Simulation summary

When Sb in Ag at 310 °C and +0.6 GPa is calculated with PBEsol barriers and modes in the five-frequency model (remark: positive pressure is hydrostatic tension), the log₁₀ solute diffusivity (cm²/s) is -15.02.
When Sn in Cu at 390 °C and −0.8 GPa is calculated with PBEsol barriers and modes in the five-frequency model (remark: positive pressure is hydrostatic tension), the log₁₀ solute diffusivity (cm²/s) is -15.89.